Simulation summary

Task: estimate the r²SCAN+U result for Sr3NiScO6 [C2/c].
Answer: out-of-plane hole effective mass (⊥ ab) 1.9 m_e, hole effective mass along a 8.4 m_e and effective mass of holes in the b direction 12 m_e